With LDA, we obtain for MoS5SeW2 [Cm] a hole mass (harmonic mean over directions) of 0.789 m_e.
Calculations on glaserite-type K1.5Na0.5SeO4 with r²SCAN (remark: doubtful) yield a hole mass (harmonic mean over directions) of 5.717 m_e.
Calculations on TiSiN2O [Cm] with GGA-PBEsol yield a hole mass (harmonic mean over directions) of 1.345 m_e.
With LAK, we obtain for Al3AsP2 [Cm] a hole mass (harmonic mean over directions) of 0.437 m_e.
Calculations on Mg6ZnCdS8 [P-1] with r²SCAN (remark: doubtful) yield a hole mass (harmonic mean over directions) of 0.723 m_e.
With r2SCAN+D3(BJ), we obtain for ordered Hf0.5Zr0.5Si0.5Ge0.5O4 [Pm] (remark: doubtful) a hole mass (harmonic mean over directions) of 3.247 m_e.
Calculations on Li3NaSe4Ti [P-43m] with LDA yield a hole mass (harmonic mean over directions) of 1.379 m_e.
With GGA-PBE, we obtain for ordered Hf0.5Zr0.5GeO4 [I-4] (remark: doubtful) a hole mass (harmonic mean over directions) of 1.465 m_e.
With r2SCAN+D3(BJ), we obtain for a free-standing 2D crystal of alpha-BrNZr (1-layer) a hole mass (harmonic mean over directions) of 0.531 m_e.
With PBE+D4, we obtain for a sheet of Ga2TeSe [P-3m1] (1 layer) a hole mass (harmonic mean over directions) of 0.190 m_e.
With mBJ, we obtain for LuAlTa2O8 [Immm] a hole mass (harmonic mean over directions) of 1.528 m_e.
In experiments on Al2TiO5 (Cmcm), the Young's modulus is 17 GPa (ceramic) and the Poisson's ratio is 0.3 (300 to 1260 K, mean over range, likely microcracked ceramic). Calculations on beta-Al2TiO5 [Cmcm] with GGA-PBEsol yield a hole mass (harmonic mean over directions) of 1.028 m_e, a shear modulus (Hill average) of 99.16 GPa, a Young's modulus (Hill average) of 254.2 GPa, a Poisson's ratio (Hill average) of 0.282, a longitudinal speed of sound in a polycrystal of 9.372 km/s and a transverse speed of sound in a polycrystal of 5.168 km/s.